As2 Co2 O8 Sr1 (P-1, No. 2) | r2SCAN+U | mean on site force constant (Sr) 96 N/m | mean on site force constant (Co) 174 N/m | mean on site force constant (As) 775 N/m | mean on site force constant (O) 255 N/m
delafossite CuFeO2 (R-3m, No. 166) | r2SCAN+U | mean on site force constant (Cu) 170 N/m | mean on site force constant (Fe) 225 N/m | mean on site force constant (O) 217 N/m
Ba2 Ge1 Se4 (Ama2, No. 40) | r2SCAN+rVV10 | mean on site force constant (Ba) 66 N/m | mean on site force constant (Ge) 212 N/m | mean on site force constant (Se) 96 N/m
Cs1 N7 P4 (Pnma, No. 62) | r²SCAN | mean on site force constant (Cs) 75 N/m | mean on site force constant (P) 773 N/m | mean on site force constant (N) 469 N/m
MnH2P2O7 (C2/c) | r2SCAN+U | mean on site force constant (Mn) 140 N/m | mean on site force constant (H) 197 N/m | mean on site force constant (P) 1050 N/m | mean on site force constant (O) 405 N/m
Ba1 Ca1 Ga4 O8 (P-31m, No. 162) | r²SCAN | mean on site force constant (Ba) 76 N/m | mean on site force constant (Ca) 135 N/m | mean on site force constant (Ga) 382 N/m | mean on site force constant (O) 231 N/m
Te2 Tl1 Tm1 (R-3m, No. 166) | r2SCAN+rVV10 | mean on site force constant (Tl) 25 N/m | mean on site force constant (Tm) 96 N/m | mean on site force constant (Te) 77 N/m
Pb3O(BO3)F (Pbcm) | r2SCAN+rVV10 | mean on site force constant (Pb) 135 N/m | mean on site force constant (B) 585 N/m | mean on site force constant (O) 250 N/m | mean on site force constant (F) 28 N/m
Cu3 Se2 Te2 V1 (Cmm2, No. 35) | r²SCAN | mean on site force constant (Cu) 88 N/m | mean on site force constant (V) 257 N/m | mean on site force constant (Te) 141 N/m | mean on site force constant (Se) 150 N/m
Cu6 P2 Sr1 (P4/mmm, No. 123) | r²SCAN | mean on site force constant (Sr) 59 N/m | mean on site force constant (Cu) 102 N/m | mean on site force constant (P) 137 N/m
Ge1 Li4 O4 (Cmcm, No. 63) | r²SCAN | mean on site force constant (Li) 88 N/m | mean on site force constant (Ge) 591 N/m | mean on site force constant (O) 233 N/m
Zn3(AsO4)2·8H2O (C2/m) | r2SCAN+rVV10 | mean on site force constant (Zn) 150 N/m | mean on site force constant (H) 249 N/m | mean on site force constant (As) 782 N/m | mean on site force constant (O) 401 N/m
kieserite (MgSO4·H2O) | r²SCAN | mean on site force constant (Mg) 171 N/m | mean on site force constant (H) 251 N/m | mean on site force constant (S) 1285 N/m | mean on site force constant (O) 420 N/m
O4 Pr1 Ta1 (P2_1/c, No. 14) | r²SCAN | mean on site force constant (Pr) 206 N/m | mean on site force constant (Ta) 477 N/m | mean on site force constant (O) 210 N/m
1:2 ordered perovskite Ba3MgTa2O9 | r²SCAN | mean on site force constant (Ba) 116 N/m | mean on site force constant (Mg) 140 N/m | mean on site force constant (Ta) 509 N/m | mean on site force constant (O) 188 N/m
F6 Pd1 Sn1 (R-3, No. 148) | r²SCAN | mean on site force constant (Pd) 220 N/m | mean on site force constant (Sn) 543 N/m | mean on site force constant (F) 134 N/m
O8 Sn3 Sr2 (C2/m, No. 12) | r²SCAN | mean on site force constant (Sr) 129 N/m | mean on site force constant (Sn) 419 N/m | mean on site force constant (O) 195 N/m
YNi2SbO6 (R3) | r2SCAN+U | mean on site force constant (Y) 236 N/m | mean on site force constant (Ni) 189 N/m | mean on site force constant (Sb) 559 N/m | mean on site force constant (O) 211 N/m
Ba1 O7 Sn2 Zn2 (I4/mmm, No. 139) | r²SCAN | mean on site force constant (Ba) 101 N/m | mean on site force constant (Zn) 137 N/m | mean on site force constant (Sn) 419 N/m | mean on site force constant (O) 177 N/m
Bi1 S2 Tl1 (R-3m, No. 166) | r2SCAN+rVV10 | mean on site force constant (Tl) 26 N/m | mean on site force constant (Bi) 85 N/m | mean on site force constant (S) 64 N/m
AlBS3 (Cmc21) | r2SCAN+rVV10 | mean on site force constant (Al) 180 N/m | mean on site force constant (B) 216 N/m | mean on site force constant (S) 193 N/m
NiGa2Te4 (P1) | r2SCAN+rVV10 | mean on site force constant (Ni) 111 N/m | mean on site force constant (Ga) 119 N/m | mean on site force constant (Te) 110 N/m
Ca(OH)Cl (P63mc) | r²SCAN | mean on site force constant (Ca) 118 N/m | mean on site force constant (O) 354 N/m | mean on site force constant (H) 280 N/m | mean on site force constant (Cl) 53 N/m
BaAuAs (P63/mmc) | r2SCAN+rVV10 | mean on site force constant (Ba) 65 N/m | mean on site force constant (Au) 67 N/m | mean on site force constant (As) 95 N/m
Mn2ZrGe4O12 (P4/nbm) | r2SCAN+U | mean on site force constant (Mn) 144 N/m | mean on site force constant (Zr) 331 N/m | mean on site force constant (Ge) 559 N/m | mean on site force constant (O) 266 N/m
O4 Rh1 Sb1 (I4_1md, No. 109) | r²SCAN | mean on site force constant (Rh) 516 N/m | mean on site force constant (Sb) 525 N/m | mean on site force constant (O) 266 N/m
K6 O7 Si2 (P2_1/c, No. 14) | r²SCAN | mean on site force constant (K) 49 N/m | mean on site force constant (Si) 716 N/m | mean on site force constant (O) 249 N/m
H3 Pd1 Yb1 (Pm-3m, No. 221) | r²SCAN | mean on site force constant (Yb) 70 N/m | mean on site force constant (Pd) 109 N/m | mean on site force constant (H) 44 N/m
F7 In1 Sr2 (P2_1/c, No. 14) | r²SCAN | mean on site force constant (Sr) 123 N/m | mean on site force constant (In) 319 N/m | mean on site force constant (F) 98 N/m
hexagonal K2GeF6 (P6_3mc, No. 186) | r²SCAN | mean on site force constant (K) 36 N/m | mean on site force constant (Ge) 625 N/m | mean on site force constant (F) 148 N/m
Ag1 Nd3 Se7 Si1 (P6_3, No. 173) | r2SCAN+rVV10 | mean on site force constant (Ag) 94 N/m | mean on site force constant (Nd) 102 N/m | mean on site force constant (Si) 245 N/m | mean on site force constant (Se) 117 N/m
BaAg2TiO4 (I222) | r²SCAN | mean on site force constant (Ag) 87 N/m | mean on site force constant (Ba) 75 N/m | mean on site force constant (Ti) 502 N/m | mean on site force constant (O) 162 N/m